Computed values

crystal & space group & system & functional & remark & result \\
\hline
Au3Ag on top of hafnium oxide & - & - & DFT-r2SCAN & a learned potential made the glass; this method failed a lab check: effective work function on HfO₂ & effective work function of the metal on the dielectric 4.53 eV \\
gallium phosphide (100) with a Cu2HgGeS4(001) overlayer & - & - & r²SCAN+rVV10 & - & work of separation W_sep 1.53 J/m^2; shortest nearest-neighbor distance across the interface 2.23 angstrom; interfacial dipole -0.790 eV \\
zinc germanium arsenide (110) with a rhodium silicide (110) overlayer & - & - & r²SCAN+rVV10 & - & shortest nearest-neighbor distance across the interface 2.34 angstrom; interfacial dipole 0.436 eV \\
R-3m Sr2NBr(0001) on Cmcm Ta3N5(001) & - & - & r²SCAN+rVV10 & - & work of separation W_sep 0.360 J/m^2; shortest nearest-neighbor distance across the interface 2.80 angstrom; interfacial dipole -0.308 eV \\
I4/mcm Ta2B(101) on Pnma SrTa2O6(100) & - & - & r²SCAN+rVV10 & - & shortest nearest-neighbor distance across the interface 2.05 angstrom; interfacial dipole 0.350 eV \\
niobium digermanide (0001)/Mg4Nb2O9(0001) interface & - & - & r²SCAN+rVV10 with HSE06 band edges & this method failed a lab check: a barrier's change between two metals on one substrate & n-type Schottky barrier height 1.46 eV; p-type Schottky barrier height 3.78 eV \\
Bi2In4S9(001) deposited on lanthanum zirconate (110) & - & - & r²SCAN+rVV10 with HSE06 band edges & - & ΔEv (Bi2In4S9 relative to La2Zr2O7) 1.78 eV; ΔEc (Bi2In4S9 relative to La2Zr2O7) -1.46 eV \\
I4/mmm Pa(101) on Pnma SrCaSi(101), fit 3 & - & - & r²SCAN+rVV10 with HSE06 band edges & this method failed a lab check: a barrier's change between two metals on one substrate & n-type Schottky barrier height 0.0198 eV; p-type Schottky barrier height 0.822 eV \\
titanium monosilicide (001) with a samarium(0001) overlayer, coincidence cell 2 & - & - & r²SCAN+rVV10 & - & work of separation W_sep 2.75 J/m^2; shortest nearest-neighbor distance across the interface 2.83 angstrom; contact potential -0.560 eV \\
gold(110)/magnesium bismuthate (110) interface & - & - & r²SCAN+rVV10 with HSE06 band edges & this method failed a lab check: a barrier's change between two metals on one substrate & n-type Schottky barrier height -0.865 eV; p-type Schottky barrier height 1.93 eV \\
potassium bismuthide (0001) deposited on Ge2As2Te5(0001) & - & - & r²SCAN+rVV10 with HSE06 band edges & - & ΔEv (K3Bi relative to Ge2As2Te5) 0.399 eV; ΔEc (K3Bi relative to Ge2As2Te5) 0.117 eV \\
gold(111) deposited on yttrium disilicate (111) & - & - & r²SCAN+rVV10 & - & interfacial distance 2.33 angstrom \\
orthorhombic BiPbTl & Imm2 & - & DFT-r2SCAN & - & mass per unit volume 10.62 g/cm³; energy relative to competing phases 62 meV/atom; atomization energy per atom 2.38 eV atom⁻¹; electronic DOS g(EF) 0.43 per eV per atom \\
monolayer ZrS2 on Al(110) & - & - & r²SCAN+rVV10 & - & work of adhesion W_adh for rigid separation 0.942 J/m^2; interlayer distance 2.33 angstrom; work function Φ of the contact 4.04 eV; change in vacuum level upon adsorption of the 2D material 1.17 eV \\
diplatinum silicide (101)/hafnium disulfide (0001) interface & - & - & r²SCAN+rVV10 with HSE06 band edges & this method failed a lab check: a barrier's change between two metals on one substrate & n-type Schottky barrier height 0.303 eV; p-type Schottky barrier height 1.54 eV \\
HoNiSb(110) deposited on zirconium trisulfide (001) & - & - & r²SCAN+rVV10 with HSE06 band edges & 4f levels left out & ΔEv (HoNiSb relative to ZrS3) 1.44 eV; ΔEc (HoNiSb relative to ZrS3) -0.115 eV \\
cubic carbon(110) with a rubidium calcium fluoride (110) overlayer & - & - & r²SCAN+rVV10 & - & shortest nearest-neighbor distance across the interface 1.47 angstrom \\
monoclinic NSb3Sn2Zn2 & C2 & - & DFT-r2SCAN & - & bulk modulus 60 GPa \\
orthorhombic HfScZr & Cmcm & - & DFT-r2SCAN & - & mass per unit volume 7.46 g/cm³; energy relative to competing phases 29 meV/atom; atomization energy per atom 5.35 eV atom⁻¹; electronic DOS g(EF) 0.87 per eV per atom \\
erbium(0001) with a hexagonal lanthanum(0001) overlayer, coincidence cell 2 & - & - & r²SCAN+rVV10 & - & work of separation W_sep 2.18 J/m^2; shortest nearest-neighbor distance across the interface 3.51 angstrom; contact potential -0.0268 eV \\
CoSn(0001) with an YPt2(111) overlayer & - & - & r²SCAN+rVV10 & - & work of separation W_sep 3.60 J/m^2; shortest nearest-neighbor distance across the interface 2.52 angstrom; contact potential 0.263 eV \\
Ta2AlC(0001) with a nickel monoboride (111) overlayer & - & - & r²SCAN+rVV10 & - & work of separation W_sep 5.25 J/m^2; shortest nearest-neighbor distance across the interface 2.25 angstrom; contact potential 0.177 eV \\
Fm-3m ScN(100) on P63mc ZnO(10-10) & - & - & r²SCAN+rVV10 with HSE06 band edges & - & ΔEv (ScN relative to ZnO) 1.77 eV; ΔEc (ScN relative to ZnO) 0.176 eV \\
tungsten(110) deposited on Ti-terminated Ti2GaC(0001) & - & - & r²SCAN+rVV10 & - & work of separation W_sep 5.85 J/m^2; work of adhesion Wad (at most 2γ_metal) 5.85 J/m^2; contact angle 60.3 °; interfacial distance 2.33 angstrom \\
neodymium antimonide (100)/InGaSb2(001) [zincblende (100)] interface & - & - & r²SCAN+rVV10 with HSE06 band edges & this method failed a lab check: a barrier's change between two metals on one substrate; 4f levels left out & n-type Schottky barrier height 0.362 eV; p-type Schottky barrier height -0.249 eV \\
dicalcium germanide (100) with a cesium(110) overlayer & - & - & r²SCAN+rVV10 & - & shortest nearest-neighbor distance across the interface 4.04 angstrom; interfacial dipole 0.250 eV \\
triclinic Hf3O8Sn & P-1 & partner: Al(111), face: (1 0 0) & r²SCAN+rVV10 & - & work of adhesion to Al(111) (r2SCAN+rVV10) 2.15 J/m^2; wetting ratio with the aluminum (111) surface calculated using r2SCAN with the rVV10 van der Waals correction 0.98; interface energy with Al(111) (r2SCAN+rVV10) 1.03 J/m^2 \\
iron palladium (001) with a PaAs2(001) overlayer & - & - & r²SCAN+rVV10 & - & work of separation W_sep 3.43 J/m^2; shortest nearest-neighbor distance across the interface 2.50 angstrom; contact potential 0.0608 eV \\
copper(100) with a ditantalum nitride (10-10) overlayer, coincidence cell 3 & - & - & r²SCAN+rVV10 & - & work of separation W_sep 3.67 J/m^2; shortest nearest-neighbor distance across the interface 2.04 angstrom; contact potential -0.342 eV \\
zirconium carbide (100) with an iridium(111) overlayer & - & - & r²SCAN+rVV10 & - & work of separation W_sep 3.69 J/m^2; shortest nearest-neighbor distance across the interface 2.10 angstrom; contact potential 1.48 eV \\
Fm-3m GeTe(111) on R-3m YOF(0001) & - & - & r²SCAN+rVV10 with HSE06 band edges & - & ΔEv (GeTe relative to YOF) 3.18 eV; ΔEc (GeTe relative to YOF) -3.20 eV \\
tetrairon nitride (111) with a dimolybdenum carbide (010) overlayer & - & - & r²SCAN+rVV10 & - & work of separation W_sep 4.70 J/m^2; shortest nearest-neighbor distance across the interface 2.02 angstrom; contact potential -0.342 eV \\